Computed values

clean NiSi(010) (Pnma setting, b the shortest axis), surface Ni atom (bonded to 4 Si, and to Cl of the adsorbate; 0.1 Å above the adsorbate-free surface's top heavy atom) beside reacted AlMeCl2 (split into AlCl2 (on Ni and Si) and CH3 (on Si)), coverage 0.89 per nm² | RPBE ΔSCF on r2SCAN+rVV10 geometries (remark: its lab check passed, but had no case like this; the thin slab distorts; the surface is metastable, as it has a lower form; other products may be lower) | core-level Ni 2p3/2 binding-energy shift (relative to the substrate's own line): -0.95 eV